Computed values

r2SCAN run on F-terminated diamond(110)/NbPt2 interface finished: interface energy = -2.11 J m⁻²